First-principles data

a mean-field microkinetic model on optB88-vdW//rev-vdW-DF2 (worse than guessing on published processes) predicts that Mo deposition on an Mo(321) substrate by thermal ALD with sequential exposures to Mo(C6H6)2 and then O2 (doses: 10 Pa for 2 s then 100 Pa for 10 s, with 5 s purges) (remark: this model missed its lab check; every site acts as a step edge in the model; the precursor already loosens a ligand as it lands; the model has no sink for the precursor's carbon, so any that stays limits growth; saturation is unsure, as dense layers rebuild the surface; no growth of Mo, with solid MoO2 favoured; that may be false, as this functional puts deposition too far uphill) has a net growth per cycle of molybdenum at a deposition temperature of 100 °C of 0.00 atoms/nm².